Computed values

DFT-LDA gives tetragonal ordered PbHf$_{0.5}$Ti$_{0.5}$O$_3$ in P4mm (biaxially strained by +3% in the (001) plane) an E$_{strained}$ − E$_{unstrained}$ of 19.76 meV atom⁻¹ and an average in-plane stress (tensile positive) of 8.274 GPa.
DFT-LDA gives orthorhombic GeO$_5$W in Pmma (under uniaxial strain of +1.5% in the [100] direction) an E$_{strained}$ − E$_{unstrained}$ of 2.210 meV atom⁻¹ and an axial stress under uniaxial loading (tensile positive) of 4.353 GPa.